Simulation summary

crystal  space group  system  functional  remark  result
monoclinic Cd1 Hf1 Mg1 Zn1  Cm  -  DFT-PBEsol  -  density of states within about 0.4 eV of the Fermi energy 0.411 states/eV per atom; relative energy vs. Pmmm ordering -12.55 meV atom⁻¹
C8H6P2O2Te4  P-1  at 1.5 GPa  optB86b-vdW  -  density of states within about 0.4 eV of the Fermi energy 0.109 states/eV per atom
orthorhombic Al3 Ni1  Pmmm  +1.6% biaxial strain parallel to (001)  DFT (r2SCAN)  doubtful  E(ε) − E(0) 2.640 meV atom⁻¹
monoclinic ordered In0.25Al0.75P0.5Sb0.25As0.25  Cm  -  MN12-SX  -  computed band gap Eg 1.38 eV
tetragonal Al1 Nd2 Ni4 Si3  P-4m2  -  DFT (r2SCAN)  -  computed band gap Eg 0.00 eV
orthorhombic Ca5 Hg5 Li1 Sn1  Imm2  constrained to the LiCa5Zn5Sn lattice  DFT (r2SCAN)  -  density of states within about 0.4 eV of the Fermi energy 0.438 states/eV per atom
orthorhombic As1 Li1 N1 P1  I212121  -  DFT-PBEsol  -  effective mass of electrons 0.39 m₀
tetragonal ordered Ge0.9Si0.1  I-4  -  PET-OMAD-S (machine-learned potential)  -  G_Hill 40.79 GPa; Hill-averaged Young's modulus 101.6 GPa; second-order elastic constant C11 113.6 GPa; second-order elastic constant C12 39.40 GPa; second-order elastic constant C13 47.04 GPa; second-order elastic constant C33 105.8 GPa